Calculated properties

compound, symmetry, system, theory, result
TlYSe2, R-3m, carriers: electrons, "PBEsol, with HSE06's band energies", "mobility of electrons along the most favourable axis, calculated with full matrix elements 16 cm²/Vs; μn in the basal plane of a hexagonal, trigonal or tetragonal structure 11 cm²/Vs; μe ∥ c in a uniaxial crystal 16 cm²/Vs; electron weighted mobility μw 68 cm²/Vs; electron momentum scattering time 8 fs; thermopower magnitude at an electron density of 10¹⁸ cm⁻³ from the same model 610 uV/K"
alpha-tin(II) sulfide, No. 62, carriers: electrons, "PBEsol, with HSE06's band energies", "mobility of electrons along the most favourable axis, calculated with full matrix elements 210 cm²/Vs; weighted electron mobility μ(m*_DOS/me)^(3/2) 50 cm²/Vs; electron momentum scattering time 27 fs; thermopower magnitude at an electron density of 10¹⁸ cm⁻³ from the same model 360 uV/K; n-type density-of-states effective mass from HSE06 bands 0.45 m₀"
Ba2Sn4Te5S, No. 164, carriers: both, "PBEsol, with HSE06's band energies", "mobility of electrons along the most favourable axis, calculated with full matrix elements 320 cm²/Vs; μn in the basal plane of a hexagonal, trigonal or tetragonal structure 320 cm²/Vs; μe ∥ c in a uniaxial crystal 6 cm²/Vs; weighted electron mobility μ(m*_DOS/me)^(3/2) 33 cm²/Vs; electron momentum scattering time 25 fs; thermopower magnitude at an electron density of 10¹⁸ cm⁻³ from the same model 320 uV/K"
Zn2AlPSe2, No. 36, carriers: electrons, "PBEsol, with HSE06's band energies", "mobility of electrons along the most favourable axis, calculated with full matrix elements 790 cm²/Vs; weighted electron mobility μ(m*_DOS/me)^(3/2) 50 cm²/Vs; electron momentum scattering time 73 fs; thermopower magnitude at an electron density of 10¹⁸ cm⁻³ from the same model 230 uV/K; relative contribution of acoustic phonons to the resistivity for conduction electrons, to the nearest 5 per cent 0.00 %; n-type density-of-states effective mass from HSE06 bands 0.16 m₀"
RbPrCdS3, P63mc, carriers: electrons, "PBEsol, with HSE06's band energies", "mobility of electrons along the most favourable axis, calculated with full matrix elements 110 cm²/Vs; μn in the basal plane of a hexagonal, trigonal or tetragonal structure 110 cm²/Vs; μe ∥ c in a uniaxial crystal 71 cm²/Vs; weighted electron mobility μ(m*_DOS/me)^(3/2) 16 cm²/Vs; electron momentum scattering time 17 fs; thermopower magnitude at an electron density of 10¹⁸ cm⁻³ from the same model 300 uV/K"
YInN2, No. 166, carriers: electrons, "PBEsol, with HSE06's band energies", "mobility of electrons along the most favourable axis, calculated with full matrix elements 960 cm²/Vs; μn in the basal plane of a hexagonal, trigonal or tetragonal structure 960 cm²/Vs; c-axis electron mobility 960 cm²/Vs; weighted electron mobility μ(m*_DOS/me)^(3/2) 89 cm²/Vs; electron momentum scattering time 120 fs; thermopower magnitude at an electron density of 10¹⁸ cm⁻³ from the same model 240 uV/K"
zinc hydride (ZnH2), No. 136, carriers: electrons, "PBEsol, with HSE06's band energies", "mobility of electrons along the most favourable axis, calculated with full matrix elements 1400 cm²/Vs; μn in the basal plane of a hexagonal, trigonal or tetragonal structure 690 cm²/Vs; μe ∥ c in a uniaxial crystal 1400 cm²/Vs; weighted electron mobility μ(m*_DOS/me)^(3/2) 390 cm²/Vs; electron momentum scattering time 150 fs; thermopower magnitude at an electron density of 10¹⁸ cm⁻³ from the same model 370 uV/K"